DFT results

ωB97X-D3(BJ) gives the transition state of the gas-phase reaction Ru(cymene) + Si(OH)4 → RuH(OSi(OH)3)(cymene) (triplet path; second reactant: a molecular model of a silanol, in a model with no Si-H; surface modeled: silica; cymene: p-cymene) (remark: another of the model's groups binds in the highest saddle, which may lie too low) an absolute frequency of the imaginary mode of 1251 cm^-1, a sum of Hirshfeld atomic charges Σq over the fragment from reactant 1 of 0.23 e and a Nα − Nβ on the first reactant fragment of 1.82.
ωB97X-D3(BJ) predicts that the HF + Si(OCH3)(OSiH3)3 → Si(OH)(OSiH3)3 + CH3F transition state (gas phase) (singlet path; second reactant: a molecular model of a methoxy group; surface modeled: silica) has an absolute frequency of the imaginary mode of 809 cm^-1 and a sum of Hirshfeld atomic charges Σq over the fragment from reactant 1 of -0.16 e.
ωB97X-D3(BJ) gives TS(MoO2Br2 + H2 → MoH(O)(OH)Br2, gas-phase addition) (singlet path) an absolute frequency of the imaginary mode of 1751 cm^-1, a d(Mo–H) of the additional bond between the reactants of 1.86 Å, a Mo-H Mayer bond order (extra bond between the reactants) of 0.25 and a sum of Hirshfeld atomic charges Σq over the fragment from reactant 1 of -0.08 e.
ωB97X-D3(BJ) gives the TS of the protolysis TiF4(g) + N2H4(g) → Ti(NH2NH)F3(g) + HF(g) (singlet path) an absolute frequency of the imaginary mode of 150 cm^-1 and a sum of Hirshfeld atomic charges Σq over the fragment from reactant 1 of -0.26 e.
ωB97X-D3(BJ) gives the TS of the protolysis SiCl4(g) + CH3OH(g) → SiCl3OCH3(g) + HCl(g) (singlet path) an absolute frequency of the imaginary mode of 291 cm^-1 and a sum of Hirshfeld atomic charges Σq over the fragment from reactant 1 of -0.24 e.
ωB97X-D3(BJ) gives the transition state of the gas-phase silylation Ru(EtCp)(dmpd) + SiH4 → Ru(EtCp)(SiH3) + Hdmpd (singlet path; Hdmpd: 2,4-dimethyl-1,3-pentadiene, dmpd: 2,4-dimethylpentadienyl) an absolute frequency of the imaginary mode of 702 cm^-1, a d(Ru–H) of the additional bond between the reactants of 1.61 Å, a Ru-H Mayer bond order (extra bond between the reactants) of 0.53, a d(C–Si) of the additional bond between the reactants of 3.02 Å, a C-Si Mayer bond order (extra bond between the reactants) of 0.14 and a sum of Hirshfeld atomic charges Σq over the fragment from reactant 1 of 0.20 e.
ωB97X-D3(BJ) predicts that the transition state of the gas-phase reaction Hf(CH3O)3Cp + cyclo[NHSiH2NHSiH2] → Hf(cyclo[NSiH2NHSiH2])(CH3O)3 + CpH (singlet path; second reactant: a molecular model of a silazane ring of two Si; surface modeled: silicon nitride) has an absolute frequency of the imaginary mode of 921 cm^-1 and a sum of Hirshfeld atomic charges Σq over the fragment from reactant 1 of 0.12 e.
ωB97X-D3(BJ) gives the transition state of the gas-phase protolysis RuCp2 + HCl → RuCpCl + CpH (singlet path) an absolute frequency of the imaginary mode of 409 cm^-1 and a sum of Hirshfeld atomic charges Σq over the fragment from reactant 1 of 0.52 e.
ωB97X-D3(BJ) gives the transition state of the gas-phase reaction Ru(C2H5)Cp(CO)2 + SiCl(OSiH3)3 → RuCpCl(CO)2 + Si(OSiH3)3(CH2CH3) (singlet path, step 1 of 2; second reactant: a molecular model of a chloride; surface modeled: silica) an absolute frequency of the imaginary mode of 254 cm^-1, a d(H–Si) of the additional bond between the reactants of 1.88 Å, a H-Si Mayer bond order (extra bond between the reactants) of 0.21 and a sum of Hirshfeld atomic charges Σq over the fragment from reactant 1 of 0.34 e.
ωB97X-D3(BJ) predicts that the transition state of the gas-phase abstraction Ru(EtCp)2 + OH → Ru(cyclo[C(CH2CH2)CHCHCHCH])(EtCp) + H2O (doublet path) has an absolute frequency of the imaginary mode of 964 cm^-1, a d(C–O) of the additional bond between the reactants of 2.52 Å, a C-O Mayer bond order (extra bond between the reactants) of 0.12, a sum of Hirshfeld atomic charges Σq over the fragment from reactant 1 of 0.14 e and a Nα − Nβ on the first reactant fragment of 0.39.
ωB97X-D3(BJ) predicts that the TS for the abstraction BCl3 + SiH3 → BCl2 + SiH3Cl in the gas phase (doublet path) has an absolute frequency of the imaginary mode of 167 cm^-1, a d(B–Si) of the additional bond between the reactants of 2.47 Å, a B-Si Mayer bond order (extra bond between the reactants) of 0.36, a sum of Hirshfeld atomic charges Σq over the fragment from reactant 1 of -0.08 e and a Nα − Nβ on the first reactant fragment of 0.76.
ωB97X-D3(BJ) gives the TS for the abstraction RhCl(PF3)2 + SiH3 → Rh(PF3)2 + SiH3Cl in the gas phase (doublet path) an absolute frequency of the imaginary mode of 142 cm^-1, a d(Rh–Si) of the additional bond between the reactants of 2.50 Å, a Rh-Si Mayer bond order (extra bond between the reactants) of 0.56, a sum of Hirshfeld atomic charges Σq over the fragment from reactant 1 of -0.02 e and a Nα − Nβ on the first reactant fragment of 0.99.